Calculated properties

Crystal  Case  Theory  Remark  EB(C 1s) (adsorbate-free surface E_vac = 0, calibrated to one experimental line) [eV]
clean m-HfO2(-111)  C atom (in C4H10N; bonded to 2 H, N and C; one of 2 alike) of the adsorbed product of the step SiH2(NEt2)2 → SiH2(NEt2)* + NEt2*, adsorbed at an areal density of 0.76/nm²  PBEsol ΔSCF on r2SCAN+rVV10 geometries  its lab check passed, but had no case like this; the product may have lower forms  289.89
α-cristobalite SiO2(101) surface with 4.9 single silanol groups per nm²  C atom (in C4H13N2O3Si; bonded to 3 H and N; one of 4 alike) of the adsorbed product of the step O-SiH(NMe2)2* + O3 → O-Si(NMe2)2(OOOH)* (earlier: SiH(NMe2)3 binds at O-H and loses NMe2 as HNMe2), adsorbed at an areal density of 0.61/nm²  r2SCAN ΔSCF on r2SCAN+rVV10 geometries  its lab check passed, but had no case like this; the product may have lower forms  291.17
hydroxylated (001) face of monoclinic-phase ZrO2 bearing 7.5 bridging OH groups per square nanometer  C atom (in C9H17N2Zr; bonded to H, 2 C and Zr; one of 5 alike) of the adsorbed product of the step O-H* + ZrCp(NMe2)3 → O-Zr(C5H5)(NMe2)2* + HNMe2, adsorbed at an areal density of 0.93/nm²  HSE06 ΔSCF on r2SCAN+rVV10 geometries  its lab check passed, but had no case like this; the product may have lower forms  289.60
hydroxylated α-Al2O3(0001) slab carrying 15.3 bridging OH groups per square nanometer of surface  C atom (in a molecule with no bond to the surface; bonded to O and 2 C; one of 6 alike) of intact adsorbed Ir(acac)3, adsorbed at an areal density of 0.73/nm²  HSE06 ΔSCF on r2SCAN+rVV10 geometries  its lab check passed, but had no case like this  291.37